First-principles data

We ran rev-vdW-DF2 with HSE06 band edges on the point defect C_Te in α-MoTe2 (Δμ_i = 0 for all elements, relative to the elemental phases) (remark: not checked against measurements) and found that its formation energy with Fermi level in mid gap is 2.55 eV and its most stable charge with Fermi level in mid gap is 0.00 e.

We ran r2SCAN with HSE06 band edges on the point defect Mg_Ge in argutite (GeO2) (Δμ_i = 0 for all elements, relative to the elemental phases) (remark: not checked against measurements) and found that its formation energy with Fermi level in mid gap is 0.25 eV and its most stable charge with Fermi level in mid gap is -2 e.

When C on Ta's site in B-Ta2O5 (C2/c) (with the pure elements as reservoirs) is calculated with hybrid DFT (HSE06) (remark: a hybrid suits this metal reservoir poorly; not checked against measurements), the formation energy with Fermi level in mid gap is 7.83 eV, the most stable charge with Fermi level in mid gap is -1 e and the formation energy with Fermi level at valence band top (charge -1) is 10.21 eV.

We ran r2SCAN with HSE06 band edges on Cr on Zr's site in ZrO2 (Pca21) (with the pure elements as reservoirs) (remark: not checked against measurements) and found that its formation energy with Fermi level in mid gap is 5.23 eV and its most stable charge with Fermi level in mid gap is -1 e.

We ran r2SCAN+rVV10 with HSE06 band edges on the point defect Ni_i in ZB InP (Δμ_i = 0 for all elements, relative to the elemental phases) (remark: a lower state may be missing; not checked against measurements) and found that its formation energy with Fermi level in mid gap is 1.39 eV and its most stable charge with Fermi level in mid gap is 0.00 e.

We ran hybrid DFT (HSE06) on Na on C's site in 3C-SiC (F-43m) (with the pure elements as reservoirs) (remark: not checked against measurements) and found that its formation energy with Fermi level in mid gap is 8.16 eV, its most stable charge with Fermi level in mid gap is 3 e, its formation energy with Fermi level at valence band top (charge +3) is 4.82 eV, its formation energy with Fermi level at valence band top (charge +2) is 5.94 eV and its formation energy with Fermi level at valence band top (charge 0) is 9.39 eV.

We ran hybrid DFT (HSE06) on the point defect Ge_B in h-BN (Δμ_i = 0 for all elements, relative to the elemental phases) (remark: not checked against measurements) and found that its formation energy with Fermi level in mid gap is 5.67 eV, its most stable charge with Fermi level in mid gap is 1 e, its formation energy with Fermi level at valence band top (charge +1) is 2.91 eV, its formation energy with Fermi level at valence band top (charge 0) is 5.87 eV and its formation energy with Fermi level at valence band top (charge -1) is 9.21 eV.

When interstitial W in monoclinic HfO2 (P21/c) (with the pure elements as reservoirs) is calculated with hybrid DFT (HSE06) (remark: a lower state may be missing; a hybrid suits this metal reservoir poorly; not checked against measurements), the formation energy with Fermi level in mid gap is 5.03 eV, the most stable charge with Fermi level in mid gap is 3 e, the formation energy with Fermi level at valence band top (charge +5) is -7.67 eV, the formation energy with Fermi level at valence band top (charge +4) is -5.80 eV, the formation energy with Fermi level at valence band top (charge +3) is -3.50 eV and the formation energy with Fermi level at valence band top (charge +2) is -0.36 eV.

We ran hybrid DFT (HSE06) on the point defect Zn_Ge in rhombohedral GeTe (Δμ_i = 0 for all elements, relative to the elemental phases) (remark: not checked against measurements) and found that its formation energy with Fermi level in mid gap is -0.50 eV, its most stable charge with Fermi level in mid gap is 0.00 e and its formation energy with Fermi level at valence band top (charge 0) is -0.50 eV.

When the point defect Cr_Zn in sphalerite ZnTe (Δμ_i = 0 for all elements, relative to the elemental phases) is calculated with hybrid DFT (HSE06) (remark: a hybrid suits this metal reservoir poorly; not checked against measurements), the formation energy with Fermi level in mid gap is 0.88 eV, the most stable charge with Fermi level in mid gap is 0.00 e, the formation energy with Fermi level at valence band top (charge +1) is 0.80 eV, the formation energy with Fermi level at valence band top (charge 0) is 0.88 eV and the formation energy with Fermi level at valence band top (charge -1) is 2.16 eV.

When the point defect Pt_Ge in tetragonal GeSi3 (P-4m2) (ordered compound, μ_i set to the pure elements) is calculated with r2SCAN with HSE06 band edges (remark: not checked against measurements), the formation energy with Fermi level in mid gap is 0.17 eV and the most stable charge with Fermi level in mid gap is 0.00 e.

We ran hybrid DFT (HSE06) on In on Al's site in GaAl7N8 (Cm) (an ordered alloy, on the 2a site with 4 N neighbours at a mean 1.90 Å, with the pure elements as reservoirs) (remark: not checked against measurements) and found that its formation energy with Fermi level in mid gap is 3.69 eV, its most stable charge with Fermi level in mid gap is 0.00 e and its formation energy with Fermi level at valence band top (charge 0) is 3.69 eV.

When the point defect Ru_B in monoclinic Al7BN8 (Cm) (ordered compound, μ_i set to the pure elements) is calculated with r2SCAN with HSE06 band edges (remark: not converged with the cell's size; not checked against measurements), the formation energy with Fermi level in mid gap is 3.53 eV and the most stable charge with Fermi level in mid gap is 0.00 e.

We ran hybrid DFT (HSE06) on the point defect Ge_Ca in cubic CaF2 (Δμ_i = 0 for all elements, relative to the elemental phases) (remark: not checked against measurements) and found that its formation energy with Fermi level in mid gap is 6.65 eV, its most stable charge with Fermi level in mid gap is 0.00 e, its formation energy with Fermi level at valence band top (charge +2) is -1.69 eV, its formation energy with Fermi level at valence band top (charge 0) is 6.65 eV, its formation energy with Fermi level at valence band top (charge -1) is 14.66 eV and its formation energy with Fermi level at valence band top (charge -2) is 22.89 eV.

When the point defect C_Ga in cubic GaP (Δμ_i = 0 for all elements, relative to the elemental phases) is calculated with hybrid DFT (HSE06) (remark: not checked against measurements), the formation energy with Fermi level in mid gap is 5.03 eV, the most stable charge with Fermi level in mid gap is 1 e, the formation energy with Fermi level at valence band top (charge +1) is 3.90 eV, the formation energy with Fermi level at valence band top (charge 0) is 5.08 eV and the formation energy with Fermi level at valence band top (charge -1) is 6.49 eV.

We ran rev-vdW-DF2 with HSE06 band edges on P on Si's site in zinc-blende GeSi (F-43m) (with the pure elements as reservoirs) (remark: not checked against measurements) and found that its formation energy with Fermi level in mid gap is 0.28 eV and its most stable charge with Fermi level in mid gap is 1 e.